Computed values

According to derived from Berry phases for the Born charges (r²SCAN+U), Mo2CrLiO8 (P-1) has a largest principal value of Z*(Mo) of 6.02 e.
According to derived from Berry phases for the Born charges (r²SCAN+U), Gd2Mo4O15 (P-1) has a largest principal value of Z*(Mo) of 8.48 e.
According to derived from Berry phases for the Born charges (r²SCAN+U), Mo2CaO4 (Fd-3m) has a largest principal value of Z*(Mo) of 4.70 e.